First-principles data

* Sr2Ir3Sn (space group R-3m): DFT (r2SCAN) Vzz at the Ir nucleus -18.1 ×10²¹ V/m², EFG asymmetry (Ir) 0.05
* InP, W atom occupying an In lattice site: hybrid DFT (HSE06) (+/0) CTL above the VBM 1.12 eV, (+/0) CTL below the CBM 0.29 eV
* Al3FeSc3Ge2 (space group #189): r2SCAN+SOC orbital magnetic moment of iron with spins along c 0.052 μ_B, m_orb(Fe) for M ∥ a 0.039 μ_B
* 14H-SiC (space group #156), holes: r2SCAN+SOC thermoelectric power (TEP) at room temperature with doping of 1e+18 per cubic centimetre 602 uV/K, thermoelectric power (TEP) at room temperature with doping of 1e+19 per cubic centimetre 405 uV/K, thermoelectric power (TEP) at room temperature with doping of 1e+20 per cubic centimetre 213 uV/K, thermoelectric power (TEP) at room temperature with doping of 1e+21 per cubic centimetre 71 uV/K
* IrCaSb2 (space group #129): DFT (r2SCAN) Vzz at the Ir nucleus -3.95 ×10²¹ V/m², EFG asymmetry (Ir) 0.00
* Au2RhZr (space group #139): DFT (r2SCAN) Vzz at the Zr nucleus -0.36 ×10²¹ V/m², Zr quadrupolar coupling constant CQ (absolute value) 1.52 MHz, max. NQR freq. (Zr) 0.455 MHz
* RbLuO2 (space group R-3m), Cl on O's site: r2SCAN with HSE06 band edges (remark: further charges may be stable) (+/0) CTL above the VBM 4.98 eV
* Zr2Fe5B4 (space group Fmmm): r2SCAN+SOC m_orb(Zr) for M ∥ b -0.016 μ_B
* BeAl2SiN4 (space group I-42m): DFT (r2SCAN) (remark: signs depend on the cell's orientation) second-order nonlinear coefficient d14 -0.64 pm/V
* α-As2Te3 (space group C2/m), F on Te's site, site 4i at 0.28 0 0.34, in the growth that favours it most: r2SCAN+rVV10 with HSE06 band edges formation energy in the +1 charge state with the Fermi level at the valence band maximum 0.44 eV
* MnPd14Pt (space group Amm2): r2SCAN+SOC m_orb(Mn) for M ∥ a 0.019 μ_B, m_orb(Pt) for M ∥ a 0.132 μ_B, orbital magnetic moment of manganese with spins along c 0.019 μ_B, orbital magnetic moment of platinum with spins along c 0.140 μ_B
* Ir9CrW2 (space group #123): r2SCAN+SOC magnetocrystalline anisotropy K 3.64 MJ/m³, anisotropy energy E_ani 3.9 meV per magnetic atom
* a-Hf2Si2N2O5, Ni atom occupying a Si site: hybrid DFT (HSE06) (remark: this method missed its lab check in oxides; a learned potential made the glass) σ[ε_vert(-1→0) − E_VBM] over sites 0.30 eV
* AgLaBaTe3 (space group #63): r2SCAN+rVV10 and r2SCAN h⁺ polaron eff. mass 0.66 mₑ
* Zr6MoTe2 (space group P-62m): DFT (r2SCAN) Curie point 32 K, TMF 39 K, ΘCW 39 K, total magnon bandwidth W_mag 28 meV
* C14 Os2Y (space group #194): DFT (r2SCAN) lowest plasmon energy 14.68 eV
* MgBa2As2 (space group #36): HSE06+SOC Seebeck coefficient S (undoped, DOS scattering, 600 K) -686 uV/K
* PtRuV2 (space group #12): r2SCAN+SOC mL(V) with the spin axis along [1 0 −0.28] 0.007 μ_B, mL(Ru) with the spin axis along [1 0 −0.28] 0.003 μ_B, mL(Pt) with the spin axis along [1 0 −0.28] 0.005 μ_B
* CaIrIn3 (space group Pnma), 193Ir Mössbauer spectrum: DFT (r2SCAN) Ir quadrupole splitting -0.82 mm/s, Vzz at the Ir nucleus -4.93 ×10²¹ V/m², EFG asymmetry (Ir) 0.67
* CrGaAl (space group P42/mmc): r2SCAN+SOC orbital magnetic moment of chromium with spins along c -0.007 μ_B, m_orb(Cr) for M ∥ a -0.010 μ_B
* Mg2CuLaS4 (space group #63): HSE06+SOC undoped conductivity σ divided by scattering time τ at 900 K 1.6e-05 ×10¹⁸ per Ω m s
* Sn7Ti3O20 (space group #65): DFT (r2SCAN) electron effective mass including polaronic renormalisation 4.2 mₑ, hole Fröhlich coupling constant 2.85, polaron binding energy Ep (holes) 237 meV, h⁺ polaron eff. mass 3.7 mₑ
* R-3m PdCoO2(01-12) on F-43m InSb(100): r2SCAN+rVV10 (remark: this method failed a lab check: work of separation) work of separation per unit area 1.18 J/m2
* SnRb2As2 (space group #72): HSE06+SOC intrinsic Seebeck coefficient along the a axis at 900 K -673 uV/K, b-axis Seebeck coefficient αb (undoped, T = 900 K) -592 uV/K, Seebeck tensor component Scc at 900 K without doping -647 uV/K
* Y5Co2Te2 (space group Cmcm): DFT (r2SCAN) TMF 886 K, ΘCW 885 K, total magnon bandwidth W_mag 694 meV
* CdMgO2 (space group #166), Li atom occupying a Cd lattice site, in the growth environment that most promotes this defect: r2SCAN with HSE06 band edges ΔHf (EF = E_VBM + Eg/2) 0.54 eV
* NiK2Br2Cl2 (space group #69): r2SCAN+U+rVV10 Ni quadrupolar coupling constant CQ (absolute value) 80.1 MHz, max. NQR freq. (Ni) 40.2 MHz, Vzz at the Br nucleus 21.7 ×10²¹ V/m², EFG asymmetry (Br) 0.25, Br quadrupolar coupling constant CQ (absolute value) 162 MHz, max. NQR freq. (Br) 81.7 MHz
* IrLaAs2 (space group #63): DFT (r2SCAN) Vzz at the Ir nucleus -11.4 ×10²¹ V/m², EFG asymmetry (Ir) 0.71
* MoCo (space group R-3m): r2SCAN+SOC magnetocrystalline anisotropy K 0.33 MJ/m³, anisotropy energy E_ani 0.053 meV per magnetic atom, magnetic anisotropy field HK 1.6 T, dimensionless magnetic hardness (κ) 1.23, theoretical limit of the magnetic energy product (BH)_max 54 kJ/m³
* Sn4IrRh3 (space group #6): DFT (r2SCAN) Vzz at the Ir nucleus -25.5 ×10²¹ V/m², EFG asymmetry (Ir) 0.15, Ir quadrupolar coupling constant CQ (absolute value) 502 MHz, max. NQR freq. (Ir) 252 MHz
* K2Pd3Se4 (space group Fddd): r2SCAN+rVV10 and r2SCAN h⁺ polaron eff. mass 1.8 mₑ
* Ca2BN2Cl (space group Pnma), holes: r2SCAN+SOC maximum power factor per unit relaxation time (PF/τ) at 600 K 19 ×10¹⁰ W/(m K² s), maximum power factor per unit relaxation time (PF/τ) at 900 K 19 ×10¹⁰ W/(m K² s)